Calculated properties

Formula  Space group  Method  Result
La3Ni3Si  C2/m  r²SCAN  plasma frequency 2.60 eV; rms Fermi velocity 2.70 ×10⁵ m/s; resistivity times mean free path 21.2 ×10⁻¹⁶ Ω m²; lowest plasma frequency 1.76 eV; highest plasma frequency 2.99 eV; resistivity times mean free path along best axis 15.2 ×10⁻¹⁶ Ω m²
Sc3RhIn2AlGe2  Amm2  r²SCAN  plasma frequency 2.66 eV; rms Fermi velocity 3.90 ×10⁵ m/s; resistivity times mean free path 28.6 ×10⁻¹⁶ Ω m²; lowest plasma frequency 2.63 eV; highest plasma frequency 2.68 eV; resistivity times mean free path along best axis 24.9 ×10⁻¹⁶ Ω m²
Zn4Ag5Ca2  Fmmm  r²SCAN  plasma frequency 5.15 eV; rms Fermi velocity 7.15 ×10⁵ m/s; resistivity times mean free path 14.5 ×10⁻¹⁶ Ω m²; lowest plasma frequency 4.63 eV; highest plasma frequency 5.76 eV; resistivity times mean free path along best axis 12.0 ×10⁻¹⁶ Ω m²
NiB  I41/amd  r²SCAN  plasma frequency 4.30 eV; rms Fermi velocity 2.86 ×10⁵ m/s; resistivity times mean free path 9.81 ×10⁻¹⁶ Ω m²; lowest plasma frequency 3.65 eV; highest plasma frequency 4.60 eV; resistivity times mean free path along best axis 8.98 ×10⁻¹⁶ Ω m²
Zn2PdRh  Fm-3m  r²SCAN  plasma frequency 5.63 eV; rms Fermi velocity 8.30 ×10⁵ m/s; resistivity times mean free path 14.8 ×10⁻¹⁶ Ω m²
Ni7P4  P-6m2  r²SCAN  plasma frequency 3.24 eV; rms Fermi velocity 2.57 ×10⁵ m/s; resistivity times mean free path 15.2 ×10⁻¹⁶ Ω m²; lowest plasma frequency 3.07 eV; highest plasma frequency 3.56 eV; resistivity times mean free path along best axis 12.3 ×10⁻¹⁶ Ω m²
In4RhBa  Pmma  r²SCAN  plasma frequency 3.44 eV; rms Fermi velocity 6.43 ×10⁵ m/s; resistivity times mean free path 28.1 ×10⁻¹⁶ Ω m²; lowest plasma frequency 2.89 eV; highest plasma frequency 4.05 eV; resistivity times mean free path along best axis 20.9 ×10⁻¹⁶ Ω m²
La2Cu4Al5  Fmmm  r²SCAN  plasma frequency 3.13 eV; rms Fermi velocity 4.47 ×10⁵ m/s; resistivity times mean free path 25.1 ×10⁻¹⁶ Ω m²; lowest plasma frequency 2.63 eV; highest plasma frequency 3.47 eV; resistivity times mean free path along best axis 20.1 ×10⁻¹⁶ Ω m²
RuCoYP2  I-4m2  r²SCAN  plasma frequency 3.95 eV; rms Fermi velocity 4.59 ×10⁵ m/s; resistivity times mean free path 15.4 ×10⁻¹⁶ Ω m²; lowest plasma frequency 3.43 eV; highest plasma frequency 4.82 eV; resistivity times mean free path along best axis 11.6 ×10⁻¹⁶ Ω m²
Al5V  P6322  r²SCAN  plasma frequency 2.49 eV; rms Fermi velocity 2.69 ×10⁵ m/s; resistivity times mean free path 24.3 ×10⁻¹⁶ Ω m²; lowest plasma frequency 2.21 eV; highest plasma frequency 2.61 eV; resistivity times mean free path along best axis 22.6 ×10⁻¹⁶ Ω m²
D019 Co3W  -  r²SCAN  plasma frequency 2.33 eV; rms Fermi velocity 1.86 ×10⁵ m/s; resistivity times mean free path 18.9 ×10⁻¹⁶ Ω m²; lowest plasma frequency 2.33 eV; highest plasma frequency 2.35 eV; resistivity times mean free path along best axis 17.8 ×10⁻¹⁶ Ω m²
Al4Ga3ZnSr2  P-4m2  r²SCAN  plasma frequency 4.02 eV; rms Fermi velocity 7.66 ×10⁵ m/s; resistivity times mean free path 25.7 ×10⁻¹⁶ Ω m²; lowest plasma frequency 1.67 eV; highest plasma frequency 4.77 eV; resistivity times mean free path along best axis 18.7 ×10⁻¹⁶ Ω m²